Computed values

Task: estimate the GGA-PBEsol result for InAl2P2Sb (space group Cm) (remark: doubtful).
Answer: average high-frequency dielectric constant 10.76, κ_l,avg (300 K) 18.13 W/m-K, direction-averaged lattice contribution to the thermal conductivity at room temperature with every element isotopically pure 18.25 W/m-K and long-wavelength index of refraction (isotropic average) 3.280

Q: What does GGA-PBEsol give for Mg5Se3Te2 (space group Imm2)?
A: The average high-frequency dielectric constant is 5.202 and the long-wavelength index of refraction (isotropic average) is 2.281.

Q: What does GGA-PBEsol give for monoclinic CsAsF4 (space group C2, no. 5)?
A: The average high-frequency dielectric constant is 2.215 and the long-wavelength index of refraction (isotropic average) is 1.488.

Task: estimate the r2SCAN+D3(BJ)-ATM result for monoclinic Mg3HfZrTiN6 (space group C2, no. 5).
Answer: average high-frequency dielectric constant 8.313 and long-wavelength index of refraction (isotropic average) 2.883

Task: estimate the r²SCAN result for monoclinic K3Ag2AuCl6 (space group C2/m, no. 12).
Answer: average high-frequency dielectric constant 2.321 and long-wavelength index of refraction (isotropic average) 1.524

Q: What does GGA-PBEsol give for monoclinic Au3Al2RhS6 (space group C2/m, no. 12)?
A: The average high-frequency dielectric constant is 10.14 and the long-wavelength index of refraction (isotropic average) is 3.185.

Task: estimate the LDA result for orthorhombic Cs2Ag2TiTe4 (space group C222, no. 21) (remark: doubtful).
Answer: average high-frequency dielectric constant 6.540 and long-wavelength index of refraction (isotropic average) 2.557

Q: What does AK13 give for KAgO2 (space group C2/c)?
A: The average high-frequency dielectric constant is 3.607 and the long-wavelength index of refraction (isotropic average) is 1.899.

Q: What does r²SCAN give for rhombohedral K4ZnSb2 (space group R-3m, no. 166) ((10-10) biaxial strain, ε = +1%) (remark: doubtful)?
A: The average high-frequency dielectric constant is 4.677 and the long-wavelength index of refraction (isotropic average) is 2.163.

Q: What does GAM give for orthorhombic CsO (space group Cmce, no. 64)?
A: The average high-frequency dielectric constant is 3.247 and the long-wavelength index of refraction (isotropic average) is 1.802.

Task: estimate the r2SCAN+D3(BJ)-ATM result for tetragonal Sc2ZnGeN4 (space group I-4, no. 82).
Answer: average high-frequency dielectric constant 6.073, long-wavelength index of refraction (isotropic average) 2.464 and n_e − n_o -0.004

Q: What does AK13 give for monoclinic CdSiGeO5 (space group C2/c, no. 15)?
A: The average high-frequency dielectric constant is 3.405 and the long-wavelength index of refraction (isotropic average) is 1.845.

Q: What does r²SCAN give for Ba4SnSiS8 (space group Pm)?
A: The average high-frequency dielectric constant is 4.493 and the long-wavelength index of refraction (isotropic average) is 2.120.

Q: What does AM05 give for RbNbCl6 (space group R-3) (at 8 GPa)?
A: The average high-frequency dielectric constant is 5.037, the long-wavelength index of refraction (isotropic average) is 2.244 and the n_e − n_o is -0.004.

Q: What does GAM give for monoclinic AlNbO4 (space group C2/m, no. 12)?
A: The average high-frequency dielectric constant is 4.129 and the long-wavelength index of refraction (isotropic average) is 2.032.

Task: estimate the r²SCAN result for rhombohedral BiInS3 (space group R-3, no. 148).
Answer: average high-frequency dielectric constant 9.773 and long-wavelength index of refraction (isotropic average) 3.126